| Crystal | Space group | Case | Method | Remark | Result |
|---|---|---|---|---|---|
| Ba2H2S | No. 164 | - | r²SCAN+rVV10 | - | enthalpy of formation -1.3 eV/atom |
| CrB-type YGe | - | - | r²SCAN, harmonic | - | minimum optical phonon frequency at q = 0 (r2SCAN, imaginary given as negative) 111 cm⁻¹; largest vibrational wavenumber at the Brillouin-zone centre (r2SCAN, LO shift omitted) 208 cm⁻¹; r2SCAN frequency of the softest cell-doubling mode (imaginary shown as negative) 63 cm⁻¹; largest-magnitude imaginary frequency in the r2SCAN phonon spectrum (shown as negative, 0 if none) 0 cm⁻¹; phonon cutoff frequency from r2SCAN 215 cm⁻¹; average phonon frequency (r2SCAN) 148 cm⁻¹ |
| K2ZnTiO4 | Pca21 | - | r²SCAN | - | enthalpy of formation -2.4 eV/atom |
| beta1-potassium hexafluorouranate(IV) | - | (30-31) surface plane | r²SCAN+rVV10 | may be polar | γ_surf 0.6 J/m^2 |
| Cu16Fe8Si7AsSe32 | C2 | - | r²SCAN | - | net magnetic moment μ 0.0 μB/atom |
| Hg16Cd16O31Se | No. 8 | - | r²SCANh | - | volume per atom 16 A^3/atom |
| CaPt | No. 63 | - | r²SCAN | - | calculated band gap 0.0 eV |
| (103) tungsten digermanide surface | No. 62 | - | RPBE | - | work function φ 4.4 eV |
| BeTe | F-43m | - | r²SCAN | - | volume per atom 23 A^3/atom |
| dimorphite (As4S3) | Pnma | - | r²SCAN+rVV10 | - | enthalpy of formation -0.1 eV/atom |
| (010) Y3ThAs4 surface | No. 65 | - | r²SCAN+rVV10 | - | γ_surf 0.9 J/m^2 |
| InVO2 | No. 12 | - | r²SCAN+U | the magnetic order is undecided | largest atomic magnetic moment 1.51 μ_B; μ_0M_s 0.00 T; modulus of the electron spin polarization P(E_F) 0.00 % |
| Mg4NiO4(OH)2 | No. 164 | - | r²SCAN+U+rVV10 | - | calculated direct gap E_g^dir 4.10 eV |
| tantalum tetratelluride | No. 124 | - | GGA-PBEsol | - | modulus of elasticity in shear 21 GPa; tensile modulus 53 GPa |
| NaNdTi2O6 | Pmn21 | - | HSE06+D3 | 4f levels left out | calculated band gap 3.9 eV |
| ZB indium phosphide | - | vanadium replacing In | the study of a defect (r²SCAN, against HSE06's band edges) | - | energy of formation of the defect with the Fermi energy at the gap centre, in the growth limit that favours it 1.41 eV |
| Hf3Re2Ag | No. 123 | - | r²SCAN | - | enthalpy of formation -0.3 eV/atom |
| CdGa2Cl8 | Pc | - | HSE | - | calculated direct gap E_g^dir 5.16 eV |
| (20-1) Zr3Sn4Sb2 surface | No. 5 | - | r²SCAN | - | γ_surf 0.9 J/m^2 |
| Ag16Hg8MoSi7O32 | No. 3 | - | HSE | - | calculated band gap 0.0 eV |
| A15 Cr3Ru | - | - | GGA-PBEsol | - | enthalpy of formation 0.1 eV/atom |
| TcGe63 | No. 215 | - | r²SCAN | the magnetic order is undecided | largest atomic magnetic moment 0.73 μ_B; μ_0M_s 0.01 T; min(E_non-FM) − E_FM -3 meV per magnetic atom |
| (30-31) LaMg3Ag2 surface | No. 191 | - | r²SCAN | on (30−31), next to La and Mg | final-state energy for H2 dissociation onto adjacent sites (r2SCAN) -1.36 eV |
| Y2CrSbO7 | Imma | - | r²SCAN+U | - | incompressibility 193 GPa |